First-principles data

copper (Cu) (Fm3̄m), atomic selenium adsorbed on the (111) surface, non-reconstructed (332) vicinal, 11.7 Å terraces separated by close-packed type-B steps with triangular microfacets, Se atoms 7.6 Å apart along the step, each binding 2 step-edge, 1 step-bottom and 2 terrace Cu; DFT (PBEsol) (remark: converged only to about 0.04 eV); work-function shift Δφ with respect to the clean surface: 0.10 eV
elemental ruthenium (Ru) (P6₃/mmc), solute element Ag at the (0001)-oriented free surface, (011̄9) vicinal slab, no reconstruction, alternating A/B steps, avg. terrace width 10.5 Å, step type: B (close-packed, triangular microfacet), coverage: 1 Ag per 8.1 Å of step, configuration: step-attached adatom; DFT (PBEsol) (remark: converged only to about 0.04 eV); work-function shift Δφ with respect to the clean surface: -0.07 eV
platinum (Pt) (Fm3̄m), atomic hydrogen adsorbed on the (111) surface, unreconstructed vicinal (557) surface, close-packed A-type steps (square microfacet), terrace width 13.6 Å, one H per 8.3 Å of step edge, adsorbed mid-terrace and bonded to 1 terrace Pt; DFT (PBEsol) (remark: converged only to about 0.04 eV); work-function shift Δφ with respect to the clean surface: -0.06 eV
nickel (Ni) (Fm3̄m), solute element Au at the (111)-oriented free surface, unreconstructed stepped (332) surface, 11.3 Å wide terraces, close-packed B steps with triangular microfacets, one first-layer Ni at the step bottom replaced by Au every 7.3 Å along the step; DFT (PBEsol) (remark: converged only to about 0.04 eV); work-function shift Δφ with respect to the clean surface: -0.02 eV